First-principles data

Within DFT-r2SCAN, Y₄SiAs₂Se in I4̄m2, no. 119 is found to have an unscreened Drude plasma energy of 1.89 eV, a lowest bulk plasmon energy of 16.18 eV, an absorptance averaged over the solar spectrum in the opaque limit of 62 %, a visible transmittance T_vis at a film thickness of 10 nm of 42 %, a hyperbolic window width of 0.00 eV and an average interband ε₂ between 800 and 2500 nm of 14.